DFT results

HSE06+D3(BJ) run on O vacancy with added F near the interface of amorphous SiO2 on monolayer MoS2, 1.8 Å into the amorphous SiO2 from interface 1 (remark: one site in one model; includes a wider rearrangement of the stack; this method missed its lab check) finished: E(+1/0) − Ev, 1L-MoS2 = 1.69 eV
r²SCAN+rVV10 run on near-interface hydrogen interstitial in a-HfO2/ML-MoS2, 0.4 Å into the monolayer MoS2 from interface 2, bonded to 1 O at charge +1, bonded to 1 Hf at charge -1 (remark: one site in one model; a metastable level in HSE06; the same calculation in HSE06 missed its lab check) finished: E(0/-1) − Ev, 1L-MoS2 = 1.28 eV
r²SCAN+rVV10 run on an S vacancy near the interface of amorphous Al2O3 on monolayer MoS2, 1.5 Å into the monolayer MoS2 from interface 1, at a site bonded to 3 Mo (remark: one site in one model; a broken-symmetry spin state; the same calculation in HSE06 missed its lab check) finished: E(0/-1) − Ev, 1L-MoS2 = 1.27 eV